DFT results

| crystal | space group | method | net moment [μB/atom] |
|---|---|---|---|
| SrNa2P4O12 | C2 | PBEsol | 0.00 |
| FeMgP | P4/nmm | r2SCAN+rVV10 | 0.00 |
| Tl2Cd3Se4 | Ibam | r2SCAN+rVV10 | 0.00 |
| CuCsCl3 | P63 | r2SCAN+rVV10 | 0.00 |
| V2NaO4 | C2/m | PBE | 0.00 |
| AuCaSb | P63mc | PBEsol | 0.00 |
| A15 AuZr3 | - | PBEsol | 0.00 |
| RuTiS2I2 | Imm2 | r2SCAN+rVV10 | 0.00 |